Computed values

[PBEsol on HSE06 bands with spin–orbit coupling] ordered Ga0.25Al0.75N [#115], -3.6% (001) biaxial strain: electron mobility averaged over all directions at 300 K = 537.1 cm2/V·s, electron mobility (strain-plane average, 300 K) = 499.9 cm2/V·s, cross-plane electron mobility (normal to the strained plane, 300 K) = 611.5 cm2/V·s, hole mobility at 300 K averaged over x, y and z = 32.58 cm2/V·s, mean in-plane hole mobility at 300 K (plane of strain) = 41.36 cm2/V·s, μp normal to the strained plane at 300 K = 15.02 cm2/V·s; vs experiment: Ga0.25Al0.75N (alloy, P63mc): electron mobility = 24 cm²/(V s) (film, 7.3e+18 carriers per cm³, n-type, Si-doped)
[PBEsol on HSE06 bands with spin–orbit coupling] ordered YSc0.5In0.5N2 [#25], -1.2% strain applied along the [001] axis: electron mobility averaged over all directions at 300 K = 223.8 cm2/V·s, μe along the stress axis at 300 K = 323.2 cm2/V·s, mean electron mobility transverse to the applied stress at 300 K = 174.2 cm2/V·s